a (0001) slab of GaN in the wurtzite structure between the MoO2 faces of shorted SrMoO3(001) electrodes (8 cation planes thick, cubic perovskite SrMoO3 strained to fit the film, abrupt single-domain model) was studied in r2SCAN+rVV10 (remark: not checked against measurements; a band edge is near the Fermi level in r2SCAN+rVV10, so carriers may spill into the film), where its zero-field OOP polarization of the mid-film geometry (layered-hexagonal ref.) equals 130.7 μC/cm² and its electric displacement field (D) at the film midplane equals 127.2 μC/cm². Within r2SCAN+rVV10, a shorted capacitor of wurtzite Al0.67Sc0.33N (0001) between Ru(0001) electrodes (10 cation planes thick, ordered alloy with zigzag chains of the rarer cation, hcp Ru strained to fit the film, abrupt single-domain model) (remark: not checked against measurements) is found to have a zero-field OOP polarization of the mid-film geometry (layered-hexagonal ref.) of 108.0 μC/cm², an electric displacement field (D) at the film midplane of 108.8 μC/cm², an out-of-plane lattice strain in the center of the film relative to bulk under the same in-plane strain of 0.2 % and a bulk value of the average out-of-plane cation–anion polar shift of 0.50 Å. a shorted capacitor of polar (Pca21) HfO2 (001) between Ti-ended TiN(111) electrodes (8 cation planes thick, rock-salt TiN strained to fit the film, abrupt single-domain model, polarization counted from cubic fluorite, with 1 O removed for each outermost cation at its top interface, polarized toward the top interface) was studied in r2SCAN+rVV10 (remark: not checked against measurements), where its zero-field surface-normal polarization of the local structure at mid-thickness (cubic fluorite taken as P = 0) equals 47.8 μC/cm², its electric displacement field (D) at the film midplane equals 45.9 μC/cm², its out-of-plane lattice strain in the center of the film relative to bulk under the same in-plane strain equals 0.2 % and its bulk value of the average out-of-plane cation–anion polar shift equals 0.29 Å. an MFM capacitor at V = 0 (film: Pca21 Hf0.5Zr0.5O2 (001), both electrodes: TiN (111) with Ti termination) (8 cation planes thick, ordered alloy, rock-salt TiN strained to fit the film, abrupt single-domain model, polarization counted from cubic fluorite, with 1/2 O removed and 1/2 F added for each outermost cation at its top interface, polarized toward the top interface) was studied in r2SCAN+rVV10 (remark: not checked against measurements), where its zero-field surface-normal polarization of the local structure at mid-thickness (cubic fluorite taken as P = 0) equals 52.8 μC/cm², its electric displacement field (D) at the film midplane equals 52.4 μC/cm², its out-of-plane lattice strain in the center of the film relative to bulk under the same in-plane strain equals 0.0 % and its bulk value of the average out-of-plane cation–anion polar shift equals 0.29 Å. Within r2SCAN+rVV10, a shorted capacitor of polar (Pca21) Hf0.5Zr0.5O2 (001) between Mo(110) electrodes (8 cation planes thick, ordered alloy, bcc Mo strained to fit the film, abrupt single-domain model, polarization counted from cubic fluorite, with Sc in place of all the outermost cations and 1/2 O removed for each outermost cation at its top interface, polarized away from the top interface) (remark: not checked against measurements) is found to have a zero-field surface-normal polarization of the local structure at mid-thickness (cubic fluorite taken as P = 0) of 44.1 μC/cm², an electric displacement field (D) at the film midplane of 41.4 μC/cm², an out-of-plane lattice strain in the center of the film relative to bulk under the same in-plane strain of 0.2 % and a bulk value of the average out-of-plane cation–anion polar shift of 0.29 Å. a shorted capacitor of wurtzite Ga0.67Sc0.33N (0001) between V-ended VN(111) electrodes (8 cation planes thick, ordered alloy with zigzag chains of the rarer cation, rock-salt VN strained to fit the film, single domain) was studied in r2SCAN+rVV10 (remark: not checked against measurements; an interface reacted), where its zero-field OOP polarization of the mid-film geometry (layered-hexagonal ref.) equals 117.2 μC/cm² and its out-of-plane lattice strain in the center of the film relative to bulk under the same in-plane strain equals 0.5 %. Within r2SCAN+rVV10, a (100) slab of the tetragonal P42/nmc polymorph of HfO2 between short-circuited Rh(110) capacitor plates (8 cation planes thick, clamped to the polar phase's lattice, pseudocubic indices, fourfold axis in the plane along the polar phase's long axis, fcc Rh strained to fit the film, abrupt single-domain model) (remark: not checked against measurements) is found to have a zero-field surface-normal polarization of the local structure at mid-thickness (cubic fluorite taken as P = 0) of 7.2 μC/cm², an electric displacement field (D) at the film midplane of 6.8 μC/cm² and an out-of-plane lattice strain in the center of the film relative to bulk under the same in-plane strain of 0.5 %. Within r2SCAN+rVV10, a shorted capacitor of polar (Pca21) Hf0.5Zr0.5O2 (111) between Ru(0001) electrodes (6 cation planes thick, ordered alloy, hcp Ru strained to fit the film, single domain, polarization counted from cubic fluorite, with Ga in place of all the outermost cations and 1/2 O removed for each outermost cation at its top interface, polarized toward the top interface) (remark: not checked against measurements; an interface reacted) is found to have a zero-field surface-normal polarization of the local structure at mid-thickness (cubic fluorite taken as P = 0) of 39.7 μC/cm², an electric displacement field (D) at the film midplane of 42.5 μC/cm² and an out-of-plane lattice strain in the center of the film relative to bulk under the same in-plane strain of -0.1 %. Within r2SCAN+rVV10, a shorted capacitor of polar (Pca21) ZrO2 (001) between Mo(110) electrodes (8 cation planes thick, bcc Mo strained to fit the film, abrupt single-domain model, polarization counted from cubic fluorite, with 1/2 H added for each outermost cation at its top interface, polarized toward the top interface) (remark: not checked against measurements) is found to have a zero-field surface-normal polarization of the local structure at mid-thickness (cubic fluorite taken as P = 0) of 52.7 μC/cm², an electric displacement field (D) at the film midplane of 52.4 μC/cm², an out-of-plane lattice strain in the center of the film relative to bulk under the same in-plane strain of -0.1 % and a bulk value of the average out-of-plane cation–anion polar shift of 0.29 Å.